DFT results

r²SCAN+rVV10 run on film of PtSe₂(0001) on Zn₂SnO₄(001) [spinel (100)] finished: interface dipole (ID) = -0.33 eV
r2SCAN meta-GGA run on intermetallic BaMg₂PtZn (space group I4mm, No. 107) finished: main component V_zz of the EFG tensor at Pt = -18.3 ×10²¹ V/m², quadrupole asymmetry parameter for platinum = 0.00
r²SCAN + SOC run on MnFe₂AuN (manganese iron gold nitride) (space group P4/mmm, No. 123) finished: Mn orbital magnetic moment (spin quantization axis along c) = 0.005 μ_B, Fe orbital magnetic moment (spin quantization axis along c) = 0.063 μ_B, Au orbital magnetic moment (spin quantization axis along c) = 0.056 μ_B, manganese orbital moment m_orb for S ∥ a = 0.010 μ_B, iron orbital moment m_orb for S ∥ a = 0.054 μ_B, gold orbital moment m_orb for S ∥ a = 0.057 μ_B
r²SCAN with HSE06 band edges run on magnesium imide (MgNH) (space group P6/m, No. 175), point defect Sc_Mg, site 6j at 0.07 0.43 0, in equilibrium with the phases into which the crystal would decompose (remark: further charges may be stable) finished: defect formation enthalpy with the Fermi energy at midgap = 0.37 eV
DD-RSH-CAM run on titanium dioxide-B, point defect F_O, site 4i at 0.13 0 0.5 (remark: further charges may be stable) finished: (+/0) level's depth below the conduction band minimum = 1.34 eV
r²SCAN+U run on Li₂MnIrO₆ (lithium manganese iridium oxide) (space group C2, No. 5) finished: abs(C_Q) for Ir = 137 MHz, highest-frequency Ir NQR line = 70.2 MHz
r2SCAN meta-GGA run on intermetallic Li₄RhIrGa₂ (space group P4̄m2, No. 115), Ir-193 Mossbauer data finished: Ir Mössbauer ΔE_Q = -0.07 mm/s, main component V_zz of the EFG tensor at Ir = -0.48 ×10²¹ V/m², quadrupole asymmetry parameter for iridium = 0.00
r²SCAN+rVV10 run on LaIrSb (lanthanum iridium antimonide) (space group I4₁md, No. 109) finished: main component V_zz of the EFG tensor at Ir = 35.6 ×10²¹ V/m², quadrupole asymmetry parameter for iridium = 0.35
r²SCAN + SOC run on YNi4Cu (space group P-6m2) finished: Y orbital magnetic moment (spin quantization axis along c) = -0.002 μ_B, yttrium orbital moment m_orb for S ∥ a = -0.003 μ_B
r²SCAN with HSE06 band edges run on Ba3CdTa2O9 (space group P-3m1), In on Cd's site finished: number of unpaired electrons (q = -1) = 0.00
r2SCAN meta-GGA run on ZnAuF₆ (zinc gold fluoride) (space group P2₁/c, No. 14), Au-197 Mossbauer data finished: Au Mössbauer ΔE_Q = -2.43 mm/s, main component V_zz of the EFG tensor at Au = -22.9 ×10²¹ V/m²
r²SCAN + SOC run on ordered Hf₀.₅Ti₀.₅Fe₂ (space group P3̄m1, No. 164) finished: anisotropy constant K = 0.099 MJ/m³, anisotropy energy E_ani = 0.013 meV per magnetic atom, anisotropy field B_a = 0.25 T, hardness parameter κ = 0.36, theoretical limit of the magnetic energy product (BH)_max = 148 kJ/m³
r²SCAN with HSE06 band edges run on beta-tellurium trioxide, point defect Cuᵢ (remark: further charges may be stable) finished: classical electron capture barrier ΔE_b (initial charge +3) = 0.19 eV, PL band maximum ħω_max for radiative capture of a CBM electron in charge state +3 = 0.78 eV
r²SCAN + SOC run on intermetallic Mn₂NiPd₅ (space group I4/mmm, No. 139) finished: Mn orbital magnetic moment (spin quantization axis along c) = 0.012 μ_B, manganese orbital moment m_orb for S ∥ a = 0.011 μ_B
r2SCAN meta-GGA run on Ca₆N₃Se (space group P2₁/m, No. 11) finished: atomic volume = 20.2 Å³ per atom
r²SCAN + SOC run on MnGa3 (space group Pnma) finished: anisotropy constant K = 0.11 MJ/m³, anisotropy energy E_ani = 0.043 meV per magnetic atom